{"compound": "intrinsic (111) stacking fault in a random A1-type Al₀.₈₃₃Zn₀.₁₆₇ solid solution", "system": "segregation not included", "method": "r2SCAN", "remark": "rough", "fault-normal dilatation [Å]": 0.05}
{"compound": "gaseous Si(NC4H8)", "system": "name: (pyrrolidino)silicon", "method": "ωB97M-V//ωB97X-D3(BJ)", "remark": "not checked against measurements; a ground state's spin is unsure", "EA_adiab [eV]": 0.09, "vertical electron detachment energy of the anion [eV]": 0.32}
{"compound": "aqueous cleavage of the Ge-Ge bond of GeH3-GeH3 (a cluster model of germanium) by water", "system": "+3 explicit H2O, pure H2O, direct, no adduct", "method": "ωB97M-V/SMD//B3LYP-D4", "remark": "this method missed its lab check; rough, as its top isn't a saddle; ωB97M-V's barriers for Ge and SiGe are far above those from measured etch rates", "gas-phase electronic component of the free-energy barrier at 25 °C [kJ/mol]": 260.8, "implicit-solvent correction to the activation free energy at 25 °C [kJ/mol]": -122.8, "ΔZPE term of the free-energy barrier ΔG‡ at 25 °C [kJ/mol]": -4.9, "thermal contribution to the activation enthalpy (excluding zero-point energy) at 25 °C [kJ/mol]": 3.5, "activation entropy term −TΔS‡ at 25 °C [kJ/mol]": 29.3}
{"compound": "Si-I", "system": "pair made of As at a substitutional site and a C interstitial defect, lowest formation energy configuration for each q", "method": "DD-r2SCAN", "charge-state +1 relaxation volume, Fermi level pinned to the valence band edge [Å3]": 10.0, "relaxation volume of the defect with charge +1, electron chemical potential at the CBM [Å3]": 7.3, "minimum dE_f/dε over defect orientations for biaxial tensile strain in the (001) plane, q = +1, E_F at the VBM [meV/%]": -187, "(dE_f/dε_∥)_max over orientations, (001) biaxial strain, tension positive, q = +1, E_F = E_VBM [meV/%]": 105, "strain sensitivity of the defect formation energy under [110] uniaxial tensile stress, signed minimum over orientations (q = +1, Fermi level at VBM) [meV/%]": -97, "upper limit over orientations of the formation energy vs. tensile strain slope, uniaxial stress along [110], charge +1, Fermi energy at the valence band edge [meV/%]": 100}
{"compound": "CuAl2", "space_group": "I4/mcm", "system": "Zn on Al's site", "method": "RPBE on r2SCAN geometries", "remark": "not checked against measurements", "heat of solution of zinc (references: bulk Zn and bulk Al) [eV]": 0.34}
{"compound": "Zr", "space_group": "P6₃/mmc", "system": "Co interstitial defect", "method": "r2SCAN", "magnetic moment on the Co atom [μB]": 0.0, "trace of the relaxation volume tensor [Å3]": 12.6, "minimum Co-Zr distance [Å]": 2.39}
{"compound": "a-SiO₂ (4.1 OH/nm²)", "system": "O atom (in CO2; bonded to C, and to Si of the surface; accepting an H bond from O) of reacted CO2 (inserted into a surface Si-O bond), areal coverage of 0.69 per square nanometer", "method": "r2SCAN ΔSCF on r2SCAN+rVV10 geometries", "remark": "its lab check passed, but had no case like this; one small patch, and a learned potential made the glass; the surface is metastable, as it has a lower form; other products may be lower", "O 1s core-electron binding energy (CEBE) from the adsorbate-free substrate's vacuum level on a scale anchored to one measured line [eV]": 539.53, "O 1s binding energy shift relative to the substrate peak [eV]": 1.32, "initial-state contribution to the O 1s core-level shift relative to the substrate peak [eV]": 1.24, "O 1s core-level shift from the substrate line (final-state part only) [eV]": 0.08}
{"compound": "A-type La₂O₃", "system": "Ru interstitial defect", "method": "DD-RSH-CAM", "remark": "a lower state may be missing; less sure for a partly filled d or f shell; r2SCAN misplaces the host's 4f levels; the host's gap may be too wide; this method missed its lab check", "(+/0) CTL above the VBM [eV]": 4.64, "(+/0) CTL below the CBM [eV]": 1.64}
{"compound": "gaseous As(SiH3)2", "system": "name: bis(silyl)arsenic", "method": "CCSD(T)//ωB97X-D3(BJ)", "remark": "not checked against measurements", "ionization energy without geometry relaxation [eV]": 8.81, "adiabatic IP (cation undergoes rearrangement) [eV]": 7.98, "VEA [eV]": 2.00, "EA_adiab [eV]": 2.21, "vertical electron detachment energy of the anion [eV]": 2.43}
{"compound": "fluorine substituting for oxygen in amorphous indium gallium zinc oxide (In:Ga:Zn = 1:1:2)", "system": "local environment of the original O: Zn–O 1.94 and 2.00 Å, In–O 2.12 Å, Ga–O 2.14 Å", "method": "r2SCAN", "remark": "a learned potential made the glass; not checked against measurements; one site in one model; includes a lasting rearrangement of the glass", "O vacancy filling energy relative to ½F₂ (q = 0 empty, q = +1 filled, E_F at the CBM, negative if exothermic) [eV]": -4.33, "O vacancy filling energy relative to ½F₂ (q = +2 empty, q = +1 filled, E_F at the CBM, negative if exothermic) [eV]": -5.00}
{"compound": "zinc-blende GaP", "space_group": "F4̄3m", "system": "pair made of O replacing P and Zn replacing Ga, total spin moment of 1 μB in the -1 charge state and 0 μB in the -2 charge state", "method": "HISS + one-dimensional multiphonon theory with HSE06 coupling", "remark": "one charge is never the lowest (negative U); the pair isn't bound at some charges; one vibration describes it poorly; depends on where the coupling is taken; such values missed their lab check badly, and real capture can be far faster", "direct nonradiative multiphonon electron capture cross section at T = 300 K, initial charge state -1 [cm²]": 4.4e-17}
{"compound": "LuRu", "space_group": "Pm3̄m", "method": "RPBE", "remark": "not checked against measurements", "A_FS (sum of spin-up and spin-down) [Å⁻²]": 44.1, "average Fermi velocity [×10⁵ m/s]": 6.67, "N(E_F) [states/(eV atom)]": 1.10}
{"compound": "bare W(110)", "system": "(cyclopentadienyl)tris(dimethylamido)hafnium adsorbed on a full inhibitor layer of ethanol (bound by EtOH → C2H5O* + ½ H2; 6.7 per nm²), 1.48 nm² cell", "method": "optB88-vdW//r2SCAN+rVV10", "remark": "not checked against measurements", "energy change on adsorption of the intact molecule (negative if bound) [eV]": -0.97}
{"compound": "vanadium on Hf's site beside a vacancy of S in free-standing monolayer 1T-HfS2", "method": "r2SCAN+rVV10", "remark": "such values missed their lab check", "(2+/+) CTL above the VBM [eV]": 0.18, "(2+/+) CTL below the CBM [eV]": 1.45, "vacuum-referenced (+2/+1) charge transition level [eV]": -6.53, "(+/0) CTL above the VBM [eV]": 0.93, "(+/0) CTL below the CBM [eV]": 0.70, "vacuum-referenced (+1/0) charge transition level [eV]": -5.78}
{"compound": "amorphous-phase InGaZnO₄", "system": "O atom (bonded to 2 In and 1 Ga; 2.49 Å from the defect) at interstitial H (charge -1; as H on metal; nearest metals Ga at 1.6 Å, In at 2.1 Å, In at 2.7 Å, Zn at 3.3 Å and In at 3.4 Å)", "method": "r2SCAN", "remark": "such values missed their lab check; a learned potential made the glass; usually not the lowest form at this charge", "nuclear quadrupole coupling constant C_Q of ¹⁷O [MHz]": 4.77, "EFG asymmetry parameter η": 0.44}
{"compound": "gaseous Sn(NEtMe)2", "system": "name: bis(ethylmethylamido)tin", "method": "ωB97M-V without VV10//ωB97X-D3(BJ)", "remark": "not checked against measurements", "mean static electronic polarizability volume α′ [Å3]": 21.1}
{"compound": "beta-Ga₂O₃", "space_group": "C2/m", "system": "missing O atom, O site type: 4 × Ga at mean 2.01 Å, spin polarization 0 μB at q = +2 and 1 μB at q = +1, metastable minimum used for q = +1", "method": "HISS", "remark": "one charge is never the lowest (negative U); this method missed its lab check", "(2+/+) CTL above the VBM [eV]": 4.72, "(2+/+) CTL below the CBM [eV]": 0.67}
{"compound": "gaseous 1,3-dimethylimidazol-2-ylidene (IMe)", "system": "C atom (bonded to H, C and N; one of 2 alike), molecule in vacuo", "method": "r2SCAN ΔSCF on r2SCAN+rVV10 geometries", "carbon 1s ionisation energy referred to the vacuum level and calibrated against one measured line [eV]": 290.88, "ΔE_B(C 1s) relative to C bound to 4 H in CH₄(g) [eV]": 0.04, "initial-state contribution to the C 1s core-level shift relative to C bonded to 4 H in gas-phase CH₄ [eV]": 1.32, "final-state component ΔE_final of the C 1s shift from C bonded to 4 H in CH₄ gas [eV]": -1.28}
{"compound": "polar Pca2₁ ZrO₂ containing Sc on 6.25% of cation sites together with compensating O-site vacancies on 1.56% of O sites", "system": "(111) thin film, in-plane biaxial strain +2%, one Zr₃₀Sc₂O₆₃ quasirandom supercell, homogeneous ferroelectric switching along the polar/spacer layer-exchange path", "method": "r2SCAN+rVV10", "remark": "this method missed its lab check; real films switch at far lower fields", "ideal coercive field from the steepest point of the switching energy profile, forward [MV/cm]": 5.2, "intrinsic switching field from the maximum slope of the energy path, backward [MV/cm]": 4.6}
{"compound": "isolated system of one neutral nitrogen atom and one neutral xenon atom", "system": "lowest-energy state found, zero impact parameter, as a function of c.m. collision energy", "method": "scalar-relativistic PBE0", "remark": "not checked against measurements", "r_min at 1000 eV [Å]": 0.4599, "r_min at 3000 eV [Å]": 0.2939}
{"compound": "hydrogenated silicon nitride glass (SiN:H, H atomic fraction 20%) represented by Si₄₄N₆₂H₂₆", "system": "one Xe atom, diffusion bottleneck in one simulation cell, ring of 7 Si + 7 N, center 1.38 Å from the nearest unperturbed host atom, closest contact d(Xe–H) = 2.28 Å", "method": "rev-vdW-DF2 on r2SCAN+rVV10 geometries", "remark": "not checked against measurements; the glass is a bond-switching model; bonds of the glass change", "gas permeation barrier, taken as the maximum insertion energy along the easiest path through the glass with respect to the free gas [eV]": 6.17}
{"compound": "SiC", "space_group": "F4̄3m", "system": "struck C lattice atom, 184-atom cell, T = 0 K, struck atom bound to 4 Si atoms, initial momentum tilted about 3° from [1̄1̄1̄] and 3° from the direction of a bonding partner, Si atom 1.9 Å forward along the recoil axis at a lateral offset of 0.1 Å", "method": "r2SCAN molecular dynamics", "remark": "not checked against measurements; from the kinematics of one head-on collision with a free atom", "lowest H ion impact energy that can deliver the threshold recoil for any residual damage [eV]": 157, "lowest He ion impact energy that can deliver the threshold recoil for any residual damage [eV]": 59.7, "lowest B ion impact energy that can deliver the threshold recoil for any residual damage [eV]": 44.9, "lowest F ion impact energy that can deliver the threshold recoil for any residual damage [eV]": 47.2, "lowest Ar ion impact energy that can deliver the threshold recoil for any residual damage [eV]": 63.0, "lowest As ion impact energy that can deliver the threshold recoil for any residual damage [eV]": 94.1}
{"compound": "Hf₀.₅Zr₀.₅O₂ (Pca2₁) doped with Ce at 6.25% of the cation sublattice", "system": "epitaxial constraint: polar phase (111), biaxial strain +1%, orientation of lowest energy for this phase, 1 SQS, Hf₁₅Zr₁₅Ce₂O₆₄", "method": "HSE06 on r2SCAN+rVV10 geometries", "remark": "not checked against measurements", "highest occupied level relative to that of the polar Pca2_1 film, aligned at the anions [eV]": 0.00, "CBM position referenced to the CBM of the polar Pca21 film, using anion alignment [eV]": 0.00}
{"compound": "gaseous SnCl4", "system": "name: tin tetrachloride", "method": "PBE0-D3(BJ)//ωB97X-D3(BJ)", "remark": "not checked against measurements", "ionization energy without geometry relaxation [eV]": 11.60, "adiabatic ionization energy (AIE) [eV]": 11.07, "VEA [eV]": 1.40, "EA_adiab [eV]": 2.50, "vertical electron detachment energy of the anion [eV]": 3.69}